First-principles data

Task: estimate the r2SCAN+D3(BJ)-ATM result for Ba3HfZr2O9 [P-3m1].
Answer: average electronic part of the relative permittivity 4.437, static refractive index n(0) averaged over directions 2.106 and optical anisotropy Δn (ne − no) 0.000

Q: What does PBEsol give for CsCa4As3 [P4/mmm] (remark: doubtful)?
A: The average electronic part of the relative permittivity is 6.567 and the static refractive index n(0) averaged over directions is 2.563.

Q: What does PBEsol give for 3C-SiC [F-43m]?
A: The average electronic part of the relative permittivity is 7.069, the static refractive index n(0) averaged over directions is 2.659 and the optical anisotropy Δn (ne − no) is 0.000.
When it is measured, the electronic permittivity is 6.52 (3C, index squared extrapolated to zero photon energy, refractive index extrapolation) and the refractive index is 2.647 (β, at 589 nm). When SiC (phase not stated) is measured, the size of the birefringence is 0.043 (single crystal, at 589 nm).

Q: What does PBEsol give for BaCsHgSb [F-43m, No. 216] (remark: doubtful)?
A: The average electronic part of the relative permittivity is 17.59 and the static refractive index n(0) averaged over directions is 4.194.

Q: What does PBEsol give for LaNiSb [F-43m] (remark: doubtful)?
A: The average electronic part of the relative permittivity is 21.19 and the static refractive index n(0) averaged over directions is 4.604.

Task: estimate the LDA result for H2Sr2Te [I4/mmm, No. 139].
Answer: average electronic part of the relative permittivity 5.992, static refractive index n(0) averaged over directions 2.448 and optical anisotropy Δn (ne − no) -0.005

Q: What does PBEsol give for BiGeMg2P3Si [P1, No. 1] (remark: doubtful)?
A: The average electronic part of the relative permittivity is 12.36 and the static refractive index n(0) averaged over directions is 3.516.

Q: What does LDA+U give for Y2VAsO8 [I-4m2]?
A: The average electronic part of the relative permittivity is 3.969, the static refractive index n(0) averaged over directions is 1.992 and the optical anisotropy Δn (ne − no) is 0.174.

Task: estimate the r²SCAN result for RbVN2 [I-42d] (remark: doubtful).
Answer: average electronic part of the relative permittivity 11.32 and static refractive index n(0) averaged over directions 3.365

Task: estimate the PBEsol result for S4TeZn5 [Imm2, No. 44] (remark: doubtful).
Answer: average electronic part of the relative permittivity 6.807 and static refractive index n(0) averaged over directions 2.609

Q: What does r²SCAN give for RbMg3ZnPAs2 [Pmm2]?
A: The average electronic part of the relative permittivity is 6.947 and the static refractive index n(0) averaged over directions is 2.636.

Q: What does r2SCAN+D4 give for Al2CdSe6Zn2 [P1, No. 1]?
A: The average electronic part of the relative permittivity is 5.741 and the static refractive index n(0) averaged over directions is 2.396.

Task: estimate the r²SCAN result for Br6K2LiSc [I4/m, No. 87].
Answer: average electronic part of the relative permittivity 3.241, static refractive index n(0) averaged over directions 1.800 and optical anisotropy Δn (ne − no) -0.006

Task: estimate the r2SCAN+D3(BJ)-ATM result for Cs2K3NaRb2S4 [Fmm2, No. 42].
Answer: average electronic part of the relative permittivity 3.303 and static refractive index n(0) averaged over directions 1.817

Task: estimate the r²SCAN result for In4S2SeTe3 [P1, No. 1].
Answer: average electronic part of the relative permittivity 7.111 and static refractive index n(0) averaged over directions 2.667

Q: What does r²SCAN give for Ag2Se4SiZn [Pmn2_1, No. 31] (remark: doubtful)?
A: The average electronic part of the relative permittivity is 6.911 and the static refractive index n(0) averaged over directions is 2.629.

Task: estimate the r²SCAN result for InPSZn [R3m, No. 160] (remark: doubtful).
Answer: average electronic part of the relative permittivity 7.301, direction-averaged lattice contribution to the thermal conductivity at 300 K 13.50 W/mK, 300 K lattice thermal conductivity (LTC) transverse to the c axis 12.42 W/mK, c-axis lattice thermal conductivity at 300 K 15.68 W/mK, direction-averaged lattice contribution to the thermal conductivity at 300 K with every element isotopically pure 13.72 W/mK and static refractive index n(0) averaged over directions 2.702

Q: What does r2SCAN+D3(BJ)-ATM give for SrSc2O4 [Pnma]?
A: The average electronic part of the relative permittivity is 4.186 and the static refractive index n(0) averaged over directions is 2.046.

Q: What does PBEsol give for B3 OZn (remark: doubtful: two programs disagree under PBEsol)?
A: The average electronic part of the relative permittivity is 7.042 and the static refractive index n(0) averaged over directions is 2.654.
Measurements on OZn (2H, P63mc) find an electronic permittivity of 3.72. Measurements on OZn (P63mc) find a refractive index of 2.02.

Task: estimate the PBEsol result for C4Si3Ti [P-4m2, No. 115] (remark: doubtful).
Answer: average electronic part of the relative permittivity 9.882 and static refractive index n(0) averaged over directions 3.144

Q: What does PBEsol+U give for cubic perovskite O3SrTi (+2.25% [110]/[001] shear strain)?
A: The average electronic part of the relative permittivity is 5.633 and the static refractive index n(0) averaged over directions is 2.373.
In the lab, unstrained O3SrTi (Pm-3m) shows an electronic permittivity of 6.1 (from refractive index squared) and a refractive index of 2.49.

Task: estimate the r2SCAN+D3(BJ) result for Cd2Mg2SeTe3 [R3m].
Answer: average electronic part of the relative permittivity 5.924 and static refractive index n(0) averaged over directions 2.434

Q: What does r²SCAN give for Ba3SeTe2 [Immm, No. 71]?
A: The average electronic part of the relative permittivity is 5.153 and the static refractive index n(0) averaged over directions is 2.270.

Task: estimate the PBEsol result for Ga2S3SeZn [Cm, No. 8].
Answer: average electronic part of the relative permittivity 6.757 and static refractive index n(0) averaged over directions 2.599